Simulation summary

Compound & Space group & Case & lab value & Functional & Remark & Result \\
\hline
orthorhombic YCu & Cmcm & using the YAu cell parameters & unstrained YCu (B2 (CsCl type), Pm-3m): band gap 0 eV (a metal, no gap) & r2SCAN meta-GGA & - & calculated energy band gap 0.00 eV \\
orthorhombic Zr2Co2Ni & Immm & +0.8% isotropic strain within the (001) plane & - & DFT (PBEsol) & - & DOS near EF (about ±0.2 eV) 1.156 states/eV per atom; total energy per atom referenced to zero strain 1.249 meV per atom; half-trace of the in-plane stress tensor (compression negative) 1.657 GPa \\
hexagonal Ti2PtPdGa2 & P-6m2 & - & - & PBEsol+DMFT & - & maximum dynamically screened moment of a d shell in the paramagnetic state 0.229 μB; instantaneous d-shell moment (maximum over sites) 1.620 μB; quasiparticle mass enhancement factor m*/mb 1.215 \\
tetragonal MnGe4S5 & I4 & collinear AFM, moments changing sign from one (001) plane to the next & - & DFT (PBEsol) & doubtful & energy relative to the FM-initialized state 12.01 meV per Mn atom \\
orthorhombic SnGeCSi5 & P222 & +3% uniaxial strain parallel to [001] & - & HSE06 hybrid DFT & - & DOS near EF (about ±0.2 eV) 0.059 states/eV per atom \\
monoclinic Au2Cu3 & C2/m & - & - & r2SCAN meta-GGA & - & shortest interatomic distance involving Au 2.618 Å \\
cubic MnPtCoSn & F-43m & - & - & DFT (PBEsol) & - & magnetization M 1.33 Bohr magnetons per atom \\
hexagonal ZrRhGa & P-6m2 & - & - & SevenNet-l3i5 (machine-learned potential) & without LO-TO splitting & maximum zone-center phonon frequency (no LO-TO splitting) 190 cm⁻¹ \\